First-principles data

Q: What does ωB97M-V//r²SCAN+rVV10 give for hydroxylated monoclinic HfO₂(1̄11) with 2.3 terminal OH, 2.3 bridging OH and 2.3 H₂O per nm², with H₂O₂ adsorbed (non-dissociative adsorption, θ = 0.76 nm⁻²) (remark: not checked against measurements)?
A: The adsorption energy E_ads (negative = exothermic) is -1.30 eV.

Task: estimate the RPA+rSE@PBEsol//r²SCAN+rVV10 result for adsorbed HF on alpha-quartz SiO₂(0001), 9.7 geminal SiOH/nm² (non-dissociative adsorption, θ = 0.70 nm⁻²) (remark: not checked against measurements).
Answer: adsorption energy E_ads (negative = exothermic) -0.50 eV

Q: What does HSE06-D3//r²SCAN+rVV10 give for C₂H₄ on clean Si(100)-p(2×2) with buckled dimers (non-dissociative adsorption, θ = 0.85 nm⁻²) (remark: the same calculation in r2SCAN+rVV10 missed its lab check)?
A: The adsorption energy E_ads (negative = exothermic) is -2.36 eV.

Q: What does r²SCAN+rVV10 give for Si(nPr)Cl3 adsorbed on hydroxylated α-Al2O3(0001), with 15.3 bridging OH per nm² (non-dissociative adsorption, θ = 0.73 nm⁻²) (remark: not checked against measurements)?
A: The adsorption energy E_ads (negative = exothermic) is -0.70 eV.

Q: What does RPBE//rev-vdW-DF2 give for Ru(C2H5)Cp(CO)2 adsorbed on Ru(10-15) precovered with 5.9 O per nm² (periodic surface cell of 1.69 square nanometres) (remark: the same calculation in rev-vdW-DF2 missed its lab check on clean surfaces; the layer rearranges into a higher form than its reference, and a lower one may exist; the search may have missed a lower arrangement of the layer)?
A: The E_ads (negative if bound) is 0.27 eV and the change in E_ads with respect to the pristine surface (positive = less strongly bound) is 0.96 eV.